PBE+D3(BJ) gives W3VS8 (Pmm2) (+1.2% shear strain between [001] and [100]) a density of states N(E) averaged over approximately E_F ± 0.4 eV of 0.235 states/eV per atom, an E(ε) − E(0) of 0.712 meV atom⁻¹ and a shearing stress (τ) of 1.114 GPa.

MS2 predicts that Mo2N7W5 (P-6m2) (uniaxial [0001] strain of -2%) has a density of states N(E) averaged over approximately E_F ± 0.4 eV of 0.520 states/eV per atom.

PW91 gives Mo6SbTe8 (R-3) a density of states N(E) averaged over approximately E_F ± 0.4 eV of 0.443 states/eV per atom.

PBE predicts that GePdPtSi (Pmn2_1) has a density of states N(E) averaged over approximately E_F ± 0.4 eV of 0.260 states/eV per atom.